{"compound": "VNb2W3", "space_group": "P4/mmm", "method": "MACE-MPA-0 (machine-learned potential)", "lowest Γ-point phonon frequency excluding acoustic modes (imaginary reported as negative) [cm^-1]": 74.59}
{"compound": "IrNb", "space_group": "#11", "method": "PBEsol", "formation energy per atom [eV atom⁻¹]": -0.5}
{"compound": "RuW2Ta3", "space_group": "#123", "method": "TPSS", "formation energy per atom [eV atom⁻¹]": -0.2}
{"compound": "Ru5NiPd2", "space_group": "#139", "method": "PBEsol", "compression modulus [GPa]": 289}